[r2SCAN+rVV10] slab model of the monoclinic ZrO2 (-101) surface (P21/c, free-standing, 4 cation layers), clean surface (remark: not checked against measurements; the film left that phase as it relaxed, and what it became depends on the search): average bond length d_avg in cation layer 1 from the surface (mean of both sides of the slab) = 2.058 Å, average bond length d_avg in cation layer 2 from the surface (mean of both sides of the slab) = 2.170 Å
[r2SCAN+rVV10] freestanding Hf0.5Zr0.5O2 membrane with (101) faces and 8 cation layers, derived from the polar oIII polymorph (Pca2_1), polar axis along c, alternating Hf and Zr planes, 1 H2O adsorbed on each surface and 1 H⁺ transferred from the positive to the negative surface per 37 Å² cell (remark: not checked against measurements): bond length averaged over cation layer 1 counting inward from the face toward which the polarization points = 2.075 Å, bond length averaged over cation layer 2 counting inward from the face toward which the polarization points = 2.169 Å, bond length averaged over cation layer 3 counting inward from the face toward which the polarization points = 2.152 Å, bond length averaged over cation layer 4 counting inward from the face toward which the polarization points = 2.142 Å, bond length averaged over cation layer 5 counting inward from the face toward which the polarization points = 2.141 Å, bond length averaged over cation layer 6 counting inward from the face toward which the polarization points = 2.139 Å